Calculated properties

compound, symmetry, system, method, remark, result
the gas-phase dissociative ionization e⁻ + RhCp(CO) → Rh(CO)⁺ + Cp + 2 e⁻, -, -, PBE0-D3(BJ)//ωB97X-D3(BJ), not checked against measurements; a ground state's spin is unsure, thermochemical threshold energy at 0 K 10.70 eV
splitting of Al(CH3)3Br* into Al(CH3)2Br* and CH3* on Al-terminated γ-TiAl(110), -, -, rev-vdW-DF2, this method missed its lab check, activation barrier from the adsorbed reactant 0.63 eV
"VO(OiPr)3 adsorbed on hydroxylated α-Al2O3(0001), with 15.3 bridging OH per nm²", -, "coverage 0.73 per nm², intact", ωB97M-V//r²SCAN+rVV10, not checked against measurements, adsorption energy (negative if bound) -1.66 eV
α-cristobalite SiO2(101) with 4.9 single silanols per nm², -, "N atom (bonded to 2 C and Al) of intact adsorbed Al(NMe2)3, coverage 0.61 per nm²", HSE06 ΔSCF on r²SCAN+rVV10 geometries, "its lab check passed, but had no case like this; at best metastable, as a reacted form is lower", "core-level N 1s binding energy (from the vacuum level of the adsorbate-free surface, calibrated to one measured line) 403.27 eV"
gas-phase ion-pair formation e⁻ + MoCl3(OEt) → MoCl2(OEt)⁺ + Cl⁻ + e⁻, -, -, r²SCAN-D4//ωB97X-D3(BJ), not checked against measurements, thermochemical threshold energy at 0 K 7.72 eV
Si, -, "nearest-neighbor Sb_Si–N_i pair, net magnetization 0 μB (q = +2), 1 μB (q = +1)", hybrid DFT (HSE06), "such barriers missed their lab check, and real ones can be far lower", classical capture barrier from the configuration-coordinate curves (hole capture at charge +1) 0.00 eV; Marcus capture barrier (hole capture at charge +1) 0.00 eV
cyclo[C(CH)CCCCHCH] adsorbed on Ru(10-15), -, -, rev-vdW-DF2, this method missed its lab check, formation energy (against CH4(g) and H2(g)) 7.19 eV
bare W(110), -, "reaction HfCl4 → HfCl3* + Cl* at a full inhibitor layer of (dimethylamino)trimethylsilane (bound by SiMe3(NMe2) → SiC5H14N* + ½ H2; 2.0 per nm²), less one molecule per cell,, 1.48 nm² cell, gas at 10 Pa", transition-state theory on optB88-vdW//r²SCAN+rVV10, not checked against measurements; with estimated vibrations, "Arrhenius activation energy of the reaction from the adsorbed state (250 °C) 0.32 eV; log10 of the rate constant of the reaction from the adsorbed state in s⁻¹ (250 °C) 10.0; log10 of the reverse rate constant in s⁻¹ (250 °C) 12.1; log10 of the forward rate per site in s⁻¹, ignoring the reverse reaction (250 °C) 4.1"
"otherwise clean Si(001)-2×1, with its top layer of Ge", -, "reaction AsH* → As* + H* (decomposition of an adsorbed fragment; the group's H moves to a surface Ge atom that is two bonds from its site) bridging the two atoms of one dimer (Ge and Ge), lateral cell size 2.36 nm²", r²SCAN+rVV10, -, H-Ge distance at the transition state (a bond that the reaction forms) 1.69 Å; As-H distance at the transition state (a bond that the reaction breaks) 2.26 Å; lower bound on the transition state's imaginary frequency 591 cm-1
amorphous phase of In-Ga-Zn-O with 2:1:1 cation stoichiometry, -, "In atom (bonded to 5 O at 2.06 to 2.22 Å), pristine structure from quench run 7", HSE06 on r²SCAN geometries, "such values missed their lab check, which had only other elements; a learned potential made the glass", quadrupole coupling C_Q of ¹¹⁵In -171 MHz
Ag adatom on free-standing monolayer phosphorene, -, -, hybrid DFT (HSE06), "such sites, shapes and spins missed their lab check", "height of the Ag atom above the sheet's outer atomic plane (charge 0) 1.59 Å; Bader charge of the Ag atom (charge 0) 0.22 e; net spin moment (charge -1) 0.0 μB; distance from the Ag atom to its nearest neighbour, P (charge -1) 2.48 Å; height of the Ag atom above the sheet's outer atomic plane (charge -1) 1.63 Å; Bader charge of the Ag atom (charge -1) 0.18 e"
N diffusion into the Si-terminated NiSi2(111) surface, -, "θ_N = 2.0 atoms/nm², lowest surface minimum → lowest subsurface minimum ≤ 2.58 Å deep", rev-vdW-DF2 + harmonic transition-state theory, not checked against measurements, log10 of the rate constant in s⁻¹ (200 °C) 1.0; log10 of the rate constant in s⁻¹ (300 °C) 3.1; log10 of the rate constant in s⁻¹ (400 °C) 4.5
gaseous BH2Ph, -, name: phenylborane, r²SCAN-D4//ωB97X-D3(BJ), not checked against measurements, vertical ionization energy 9.37 eV; adiabatic ionization energy 8.98 eV; vertical electron affinity 0.57 eV; adiabatic electron affinity 0.72 eV; anion vertical detachment energy 0.72 eV
InGaZnO4 quenched into the amorphous state at 270 K ps⁻¹, -, "In atom (bonded to 6 O at 2.11 to 2.36 Å), pristine structure from quench run 7", DFT (r2SCAN), "such values missed their lab check, which had only other elements; a learned potential made the glass; the sign means little, as η is near 1", quadrupole coupling C_Q of ¹¹⁵In 143 MHz; field-gradient asymmetry η 0.93
the gas-phase ion-pair formation e⁻ + Ta(OEt)4 → Ta(OEt)3⁺ + OEt⁻ + e⁻, -, -, r²SCAN-D4//ωB97X-D3(BJ), not checked against measurements, thermochemical threshold energy at 0 K 7.73 eV
gaseous VCp, -, name: (cyclopentadienyl)vanadium, r²SCAN-D4//ωB97X-D3(BJ), "the triplet is spin-contaminated, so the true gap may differ much", electronic energy of the triplet relative to the quintet 0.54 eV
Ti, "P63/mmc, #194", "randomly distributed H interstitials, concentration of 6.2 per 100 host sites", DFT (PBEsol), -, density 4.73 g/cm³; volume change from the perfect crystal with as many sites (uncertain by 0.5 points or more) 0.5 %
Si + Cl dissociation channel of the isolated SiCl molecule, -, -, CCSD(T)//ωB97X-D3(BJ), not checked against measurements, bond dissociation energy at 0 K 4.32 eV
amorphous phase of In-Ga-Zn-O with 3:1:1 cation stoichiometry, -, "In atom (bonded to 6 O; 3.89 Å from the defect) at an O vacancy (charge +2; the missing O was bonded to 3 In; nearest metals In at 2.1 Å, In at 2.2 Å, In at 2.3 Å, In at 3.2 Å and In at 3.3 Å)", LAK on r²SCAN geometries, "such values missed their lab check, which had only other elements; a learned potential made the glass; the sign means little, as η is near 1", quadrupole coupling C_Q of ¹¹⁵In -177 MHz
the gas-phase ion-pair formation e⁻ + SiMe(NMe2)3 → SiMe(NMe2)2⁺ + NMe2⁻ + e⁻, -, -, B2GP-PLYP-D3(BJ)//ωB97X-D3(BJ), not checked against measurements, thermochemical threshold energy at 0 K 8.75 eV
"Co (0001), bare", -, "reaction [C2H5O]* + HfCl4 → Cl* + [C2H5O]HfCl3 at a full inhibitor layer of ethanol (bound by EtOH → C2H5O* + ½ H2; 5.4 per nm²), less one molecule per cell,, supercell area 1.47 nm², p_gas = 10 Pa", transition-state theory on r²SCAN+rVV10, "not checked against measurements; from a constrained structure, not a true saddle; the reference layer relaxed to a lower form; the top may be a constrained point on the way into the layer; with estimated vibrations", Arrhenius activation energy of the reaction from the adsorbed state (250 °C) 0.34 eV; log10 of the prefactor of the reaction from the adsorbed state in s⁻¹ (250 °C) 13.6; log10 of the rate constant of the reaction from the adsorbed state in s⁻¹ (250 °C) 10.4; log10 of the reaction probability per collision (250 °C) -3.7
gas-phase reaction NbEt5 → NbEt4 + Et, -, -, a collision-limit estimate on CCSD(T)//PBE0-D3(BJ), not checked against measurements, log10 of an upper bound on the high-pressure rate constant in s⁻¹ (200 °C) 0.7; log10 of an upper bound on the high-pressure rate constant in s⁻¹ (300 °C) 4.3; log10 of an upper bound on the high-pressure rate constant in s⁻¹ (400 °C) 6.8
surface reaction SiI3N(C(CH3)(NCH(CH3)2))(CH(CH3)2)(ads) → iPr-amd(ads) + SiI3(ads) on the Ni/Si termination of NiSi(111), -, "iPr-amd: N,N'-diisopropylacetamidinate", rev-vdW-DF2, "not checked against measurements; a lower, chelated state may have been missed", reaction energy (each species adsorbed separately) -2.52 eV
the reaction NHNH* → NHN* + H* on Ir(111), -, -, harmonic transition-state theory on r²SCAN+rVV10//rev-vdW-DF2, the same calculation in rev-vdW-DF2 missed its lab check on barriers, "log10 of the forward rate constant in s⁻¹ (200 °C) 5.1; log10 of the forward rate constant in s⁻¹ (300 °C) 6.5; log10 of the forward rate constant in s⁻¹ (400 °C) 7.5; log10 of the backward rate constant in s⁻¹ (300 °C, per site at unit coverages) 4.2; log10 of the reaction probability per collision from the gas (300 °C) 0.0"
the reaction AlH(CH3)2* → AlH(CH3)* + CH3* on Al/Ir-terminated IrAl(110), -, -, rev-vdW-DF2, this method puts whole depositions too far uphill; a bond is so stretched that an adsorbate may be little more than its pieces, reaction energy (each species adsorbed separately) -0.35 eV
gaseous GeMeF2, -, name: difluoro(methyl)germanium, ωB97M-V//ωB97X-D3(BJ), not checked against measurements, vertical ionization energy 9.42 eV; adiabatic ionization energy 8.25 eV; vertical electron affinity 1.81 eV; adiabatic electron affinity 2.52 eV; anion vertical detachment energy 2.94 eV
gas-phase reaction MoO2Br2 + Si(NH2)(OSiH3)3 → MoO2(NHSi(OSiH3)3)Br + HBr, -, second reactant: a molecular model of an amino group on oxide; surface modeled: silicon oxynitride, r²SCAN-D4//ωB97X-D3(BJ), not checked against measurements, reaction enthalpy at 298 K 32.3 kJ/mol
gas-phase reaction Al2I6 → 2 AlI3, -, -, rev-vdW-DF2//PBE0-D3(BJ), not checked against measurements, dissociation enthalpy at 298 K 90.8 kJ/mol
gaseous Rh(MeCp)2, -, name: bis(methylcyclopentadienyl)rhodium, binary-encounter-Bethe (BEB) theory on Hartree-Fock orbitals with an ωB97M-V threshold, not checked against measurements; Hartree-Fock's electronic state may differ from DFT's, total electron-impact ionization cross section at 8 eV 0.761 Å²; total electron-impact ionization cross section at 10 eV 1.81 Å²; total electron-impact ionization cross section at 12 eV 3.47 Å²; total electron-impact ionization cross section at 15 eV 6.39 Å²; total electron-impact ionization cross section at 20 eV 12.9 Å²; total electron-impact ionization cross section at 30 eV 22.8 Å²
wurtzite AlN alloyed with Sc at 50% of the cation sites, -, "(0001) film, biaxial strain ε = +1%, one Al24Sc24N48 quasirandom cell, no domain walls", DFT (r2SCAN), not checked against measurements, elastic constant C11 281 GPa; elastic constant C12 160 GPa; elastic constant C13 136 GPa; elastic constant C33 119 GPa; elastic constant C44 123 GPa
gaseous W(CO)(NH3), -, name: ammine(carbonyl)tungsten, r²SCAN-D4//ωB97X-D3(BJ), "the triplet is spin-contaminated, so the true gap may differ much", electronic energy of the triplet relative to the quintet 0.17 eV
first transition state in the aqueous cleavage of the Si-O bond of Si(OH)3-OZr(OH)3 (a cluster model of a silicate of Zr) by HF, -, "3 further explicit waters, etchant at 1 mol/L, associative path; at this point: Si-F forms and H transfer", ωB97M-V/SMD//B3LYP-D4, -, Si-O Wiberg bond order (bond to the leaving group) 0.61; intrinsic atomic orbital charge on the central Si 1.92 e; intrinsic atomic orbital charge on the leaving O -0.84 e; Si-F Wiberg bond order (forming bond) 0.20